DFT results

Q: What does rev-vdW-DF2 give for the reaction MoCp2* + H* → Mo(Cp)* + CpH* on Mo(110) (remark: this method missed its lab check; the saddle is only one stage's, and another may be higher; DFT didn't follow the whole path)?
A: The reaction barrier referenced to the separately adsorbed reactants is 1.66 eV.

Task: estimate the optB88-vdW//rev-vdW-DF2 result for the reaction PF2* → PF* + F* on Rh(211) (remark: not checked against measurements).
Answer: reaction energy with each species adsorbed separately -0.69 eV

Task: estimate the r2SCAN result for an O atom (bonded to 2 Ga and 1 Zn; 2.65 Å from the defect) at interstitial H (charge -1; as a hydroxyl; nearest metals Zn at 2.5 Å, Ga at 2.5 Å, In at 2.6 Å, In at 2.7 Å and Zn at 3.0 Å) in amorphous InGaZnO4 of low density (5.24 g/cm³) (remark: such values missed their lab check; a learned potential made the glass; metals trap two of the electrons, and in HSE06 such forms are almost never as stable as charge +1; includes a lasting rearrangement of the glass).
Answer: NQCC C_Q for ¹⁷O 5.61 MHz and EFG tensor asymmetry 0.59

Task: estimate the rev-vdW-DF2 result for Ru_2 cluster on α-cristobalite SiO2(101) functionalized with F at 4.9 per nm² (unreacted with the surface) (remark: the same calculation in r2SCAN+rVV10 missed its lab check; rests on an intact structure that is metastable against reacting with the surface).
Answer: energy of the heaped or upright form less the flat-lying form 0.02 eV

Task: estimate the transition-state theory on r2SCAN+rVV10 result for the reaction O-H* + Hf(MeCp)2Me(OMe) → O-Hf(MeCp)2Me* + MeOH (Hf(MeCp)2Me(OMe) = methoxo(methyl)bis(methylcyclopentadienyl)hafnium) at a full inhibitor layer of bis(dimethylamino)dimethylsilane (bound by SiMe2(NMe2)2 + H* → SiC4H12N* + C2H7N; 1.7 per nm²), less one molecule per cell, on amorphous HfO2 surface with an OH density of 6.7 nm⁻² (A = 1.19 nm², P = 10 Pa) (remark: not checked against measurements; one patch of a glass that a learned potential made; with estimated vibrations).
Answer: Arrhenius activation energy referenced to the adsorbed state at 250 °C 1.03 eV, log10 of the attempt frequency for reaction from the adsorbed state in s⁻¹ at 250 °C 9.8, log10 of the rate constant from the adsorbed state in s⁻¹ at 250 °C -0.1 and log10 of the reactive uptake coefficient at 250 °C -6.5

Q: What does r2SCAN give for polar orthorhombic (Pca21) Hf0.5Zr0.5O2 with Al on 6.25% of the cation sites and compensating vacancies on 1.56% of the O sites ((111) film at -1% biaxial strain, one quasi-random Hf15Zr15Al2O63 cell, uniform polarization reversal with the polar and spacer layers swapping roles) (remark: the same calculation in r2SCAN+rVV10 missed its lab check; real films switch at far lower fields)?
A: The intrinsic coercive field from the maximum slope of the switching path, forward is 7.4 MV/cm and the ideal coercive field from the steepest point of the switching energy profile, backward is 4.7 MV/cm.

Task: estimate the HISS result for the N–S complex (N_i–S_Si) in elemental silicon-I (overall spin moment 0 μB when the defect charge is +1, 1 μB when it is 0) (remark: depends on the cell's size; this method missed its lab check).
Answer: donor level (+1/0) above E_v 1.39 eV and donor level (+1/0) below E_c 0.03 eV

Q: What does r2SCAN+rVV10 give for HfCl4 adsorbed on AlN(0001), with three F for every four top Al atoms (coverage 1.00 per nm², intact) (remark: the slab has an unscreened polarization field; a bond of the surface opens)?
A: The net Bader charge of the adsorbate is 0.01 e and the adsorption-induced change in vacuum level, ΔE_vac is 0.68 eV.

Task: estimate the transition-state theory on r2SCAN+rVV10 result for bis(cyclopentadienyl)ruthenium adsorbed on a full inhibitor layer of butanal (bound by butanal → C4H7O* + ½ H2; 3.8 per nm²), less one molecule per cell, on clean Ru(0001) surface (A = 1.57 nm², P = 10 Pa) (remark: not checked against measurements; with estimated vibrations).
Answer: log10(equilibrium coverage) of the molecularly adsorbed species at 250 °C, as a fraction of sites and with reactions neglected -4.6

Task: estimate the LAK on r2SCAN geometries result for SnO2 (P42/mnm) with Cl on 1.04% of the O sites (5.7×10²⁰ cm⁻³) (periodic array of neutral dopants, at the undoped r2SCAN lattice, site symmetry mm2, no spin-orbit coupling) (remark: the same calculation in HSE06 missed its lab check; another form is close in energy, and other methods may prefer it).
Answer: theoretical Δ(E_C − E_V) of the pristine host with the same density n of jellium-compensated electrons -0.001 eV, optical gap widening in a charged cell of the undoped host with as many extra electrons and a uniform positive background 0.991 eV, optical effective mass of the undoped host with the same number of electrons added in a jellium background 0.350 m_0 and bare free-carrier plasmon energy of the impurity-free host with the same number of added electrons in jellium 1.50 eV

Task: estimate the HSE06 result for Ge_Zn with added H near the a-Al2O3/a-InGaZn4O7 interface (distance from interface 1 into the amorphous InGaZn4O7: 2.3 Å) (remark: one site in one model; shallow levels aren't counted; includes a wider rearrangement of the stack; its depth differs with its charge).
Answer: preferred charge state for a Fermi level at the valence band top of amorphous InGaZn4O7 3 e and thermodynamically stable charge state for E_F at the a-InGaZn4O7 CBM 1 e

Task: estimate the r2SCAN+rVV10 result for the reaction Si-N + HCl → Si-Cl + H-N of one molecule with one Si-N bond in H-containing amorphous SiOCN (11 at.% H, simulated as Si40O40N18C10H14) (at one 1.74 Å bond picked as typical, with the attacked Si bonded to 3 O and 1 N, and the leaving N to 1 H and 2 Si at angles of 107° and 139° to the bond, with the molecule beside it, before it reacts) (remark: the glass is a bond-switching model).
Answer: Bader charge on the attacked Si atom 3.22 e, QTAIM charge of the leaving N atom -1.96 e, q_Bader(Cl of the molecule) -0.39 e and QTAIM charge of the transferred H atom 0.38 e

Q: What does r2SCAN give for a Zn atom (bonded to 4 O; 3.96 Å from the defect) at an O vacancy (charge +2; the missing O was bonded to 2 In and 1 Zn; nearest metals In at 2.1 Å, In at 2.4 Å, Zn at 2.7 Å, Ga at 3.1 Å and Zn at 3.4 Å) in amorphous In-Ga-Zn-O (In:Ga:Zn = 2:1:2) (remark: such values missed their lab check; a learned potential made the glass)?
A: The C_Q(⁶⁷Zn) is -19.6 MHz and the EFG tensor asymmetry is 0.66.

Task: estimate the transition-state theory on HSE06-D3(BJ)//r2SCAN+rVV10 result for the reaction [C2H3O2]* + Ru(EtCp)2 → EtCp* + [C2H3O2]Ru(EtCp) (Ru(EtCp)2 = bis(ethylcyclopentadienyl)ruthenium) at a full inhibitor layer of acetic acid (bound by AcOH + OH* → C2H3O2* + H2O; 3.4 per nm²), less one molecule per cell, on amorphous WO3 with 4.1 OH per nm² (a model of tungsten's native oxide) (1.46 nm² cell, gas at 10 Pa) (remark: not checked against measurements; a higher saddle may lie on the way; an inhibitor lifts off the surface, over an unknown barrier; from a constrained structure, not a true saddle; its electronic state is in doubt; may be too low, as electrons probably enter the slab's coarsely sampled conduction band; one patch of a glass that a learned potential made; with estimated vibrations).
Answer: lg(r_net / s⁻¹) per site, competing pathways excluded, T = 150 °C -32.9, lg(r_net / s⁻¹) per site, competing pathways excluded, T = 250 °C -26.0 and lg(r_net / s⁻¹) per site, competing pathways excluded, T = 350 °C -21.3

Task: estimate the r2SCAN-D4/SMD//B3LYP-D4 result for Si-O cleavage by aqueous HF/CH3COOH in a SiF3-OSiH3 cluster representing SiO2 (3 additional explicit water molecules, 1 M preassociated etchant, associative pathway) (remark: this method missed its lab check; the change with temperature is unreliable).
Answer: log10 of the pseudo-first-order Eyring rate constant per bond in s⁻¹ at 80 °C and 1 mol/L preassociated etchant 8.2

Q: What does HISS + transition-state theory with a kT/h prefactor give for O-vacancy defect near the interface of an amorphous SiO2 film on amorphous InGaZnO4 (model #2) (0.4 Å into the amorphous SiO2 from interface 1, total charge +2, reaction: H in the O vacancy + H on a nearby anion → the vacancy + H2) (remark: one path at one site in one model; not checked against measurements)?
A: The log10 of the forward rate constant (s⁻¹) from the ZPE-corrected barrier at 125 °C is -9.7 and the log10 of the forward rate constant (s⁻¹) from the ZPE-corrected barrier at 400 °C is -0.2.

Q: What does LAK on r2SCAN geometries give for an O atom (bonded to 3 In and 1 Zn; 3.26 Å from the defect) at interstitial H (charge -1; as a hydroxyl; nearest metals In at 2.5 Å, Zn at 2.7 Å, Zn at 2.7 Å, Zn at 2.7 Å and Zn at 2.7 Å) in amorphous In-Ga-Zn oxide (In:Ga:Zn = 1:1:4) (remark: such values missed their lab check; a learned potential made the glass; metals trap two of the electrons, and in HSE06 such forms are almost never as stable as charge +1; includes a lasting rearrangement of the glass)?
A: The NQCC C_Q for ¹⁷O is -1.55 MHz.

Q: What does r2SCAN give for monoclinic (P21/c) Hf0.5Zr0.5O2 with S on 3.12% of the anion sites (cell and ions relaxed to zero stress, single Hf16Zr16O62S2 SQS cell) (remark: not checked against measurements)?
A: The direction-averaged optical permittivity is 4.95.

Q: What does ωB97M-V//ωB97X-D3(BJ) give for the gas-phase dissociative ionization e⁻ + MoCl4(OtBu) → MoCl3(OtBu) + Cl⁺ + 2 e⁻ (remark: not checked against measurements)?
A: The minimum energy thermochemically required for the reaction at 0 K is 15.29 eV.

Q: What does LAK on r2SCAN geometries give for a Zn atom (neighbours O at 1.90, 1.92 and 1.98 Å; H at 1.72 Å; nearest metal Ga at 2.85 Å; 1.72 Å from the defect) at interstitial H (charge 0; as H on metal; nearest metals Zn at 1.6 Å, Zn at 1.7 Å, Zn at 2.6 Å, Zn at 2.7 Å and Ga at 3.3 Å) in amorphous Ga-Zn-O with Ga:Zn = 1:5 (remark: a learned potential made the glass; the structure isn't a minimum in HSE06; the isotropic part lacks core polarization; this form is never the stable one in HSE06)?
A: The contact hyperfine coupling to the Zn-67 nucleus is -29.5 MHz, the ⁶⁷Zn hyperfine coupling A_xx (smallest-magnitude principal value) is -22.0 MHz, the ⁶⁷Zn HFC tensor principal value of intermediate magnitude is -26.8 MHz and the ⁶⁷Zn hyperfine coupling A_zz (largest-magnitude principal value) is -39.6 MHz.

Task: estimate the ωB97M-V/SMD//B3LYP-D4 result for the reaction in water in which HO2⁻ oxidizes the Ge-H bond of GeH(SiH3)(OH)-H (a molecular model of SiGe) (3 extra explicit H2O, [etchant] = 1 M, multistep oxidation pathway) (remark: this method missed its lab check; no saddle was found, so a constrained structure stands in for it).
Answer: electronic energy ΔE of the first TS (formation of the germanium-oxygen bond) with the isolated reactants as zero -28.0 kJ/mol

Q: What does ωB97X-D3(BJ) give for gaseous [LiBr]2 (name: lithium bromide dimer)?
A: The per-atom Li Hirshfeld charge is 0.40 e and the per-atom Br Hirshfeld charge is -0.40 e.

Q: What does rev-vdW-DF2 give for Hf substituting for one Pd atom at a depth of 1.9 Å in Pd(100)?
A: The vertical offset of Hf above the highest atoms of the clean substrate is -1.83 Å, the shift of Hf from its lattice site is 0.10 Å, the distance from the hafnium atom to its nearest palladium neighbor is 2.73 Å, the AIM atomic charge q_Hf is 1.71 e and the maximum relaxation distance of any host atom is 0.06 Å.

Q: What does ωB97M-V//ωB97X-D3(BJ) give for the gas-phase dissociative ionization e⁻ + GaHMeCl → GaMeCl + H⁺ + 2 e⁻ (remark: not checked against measurements)?
A: The minimum energy thermochemically required for the reaction at 0 K is 16.76 eV.